Simulation summary

InGaBN3 in P63/m by r²SCAN+rVV10 (remark: doubtful: it includes the strain energy of another functional's geometry) => formation energy from the elements -0.37 eV atom⁻¹
beta-MoSi2 in P6222 by DFT (LDA) (remark: doubtful: it includes the strain energy of another functional's geometry) => formation energy from the elements -0.49 eV atom⁻¹ [experiment: MoSi2 (tetragonal, I4/mmm): formation enthalpy -131.5 kJ/mol]
CdAg5In2 in I4/mmm by DFT-r2SCAN => formation energy from the elements -0.03 eV atom⁻¹
CdZnS2 in R3m by PET-OMAD-S (machine-learned potential) => formation energy from the elements -0.70 eV atom⁻¹
GaAlAsSb in R3m by DFT-PBEsol => formation energy from the elements -0.23 eV atom⁻¹
Zr4Se4TeS3, sheet by DFT-PBE => formation energy from the elements -1.43 eV atom⁻¹
In2Ga2PSbAs2 in C2 by PET-MAD-S 1.6+D3(BJ) (machine-learned potential) => formation energy from the elements -0.34 eV atom⁻¹
L12 PdPt3 by PET-OMat-S (machine-learned potential) => formation energy from the elements -0.04 eV atom⁻¹
Sr2CaMgF8 in I4/mmm by DFT (LDA) => formation energy from the elements -4.13 eV atom⁻¹
ZrTiSi4 in Amm2 by AM05 (remark: doubtful: it includes the strain energy of another functional's geometry) => formation energy from the elements -0.74 eV atom⁻¹
Ca8Bi3SbO2 in Amm2 by DFT-PBE => formation energy from the elements -1.55 eV atom⁻¹
IrPtGe2 in Pmn21 by DFT (LDA) => formation energy from the elements -0.47 eV atom⁻¹
NaTi2O4 in Fd-3m by SevenNet-l3i5 (machine-learned potential) => formation energy from the elements -2.75 eV atom⁻¹
Mg2SnGeO6 in R3 by DFT-r2SCAN => formation energy from the elements -2.31 eV atom⁻¹
Zn2SnGeN4 in Pc by PET-MAD-S 1.6 (machine-learned potential) => formation energy from the elements -0.25 eV atom⁻¹
MnCo in P-6m2 by DFT-PBE (remark: doubtful: it includes the strain energy of another functional's geometry) => formation energy from the elements 0.04 eV atom⁻¹